{"compound": "pristine Cu(111) compared to a-SiO₂ with a surface OH density of 4.1 per nm²", "system": "initial uptake of Co(CO)3(NO) with no inhibitor, precursor partial pressure 10 Pa", "method": "transition-state theory on optB88-vdW//r2SCAN+rVV10 (no better than guessing on published processes)", "remark": "r2SCAN+rVV10 missed its lab check on sticking probabilities; first steps on ideal surfaces, not a film's selectivity; one patch of a glass that a learned potential made; the limits are for a further step that takes 1 s or no time; the slab has a lower form; this approach missed its lab check on selectivity", "lower bound on the uptake rate on Cu(111) relative to that on SiO₂ at 150 °C, as log10": 7.3, "lower bound on the uptake rate on Cu(111) relative to that on SiO₂ at 250 °C, as log10": 3.3, "lower bound on the uptake rate on Cu(111) relative to that on SiO₂ at 350 °C, as log10": 0.5, "upper bound for the uptake rate on Cu(111) relative to that on SiO₂, as log10, at 150 °C": 10.7, "upper bound for the uptake rate on Cu(111) relative to that on SiO₂, as log10, at 250 °C": 8.8, "upper bound for the uptake rate on Cu(111) relative to that on SiO₂, as log10, at 350 °C": 7.2}